First-principles data

NaHfW3Si8N16 (P-6m2) | DFT (r2SCAN) | formation energy per atom -1.12 eV atom⁻¹
monoclinic BaO2Pb (P2_1/c, monoclinic) | hybrid DFT (HSE06) | calculated direct band gap 3.57 eV | calculated SOC-corrected band gap 3.38 eV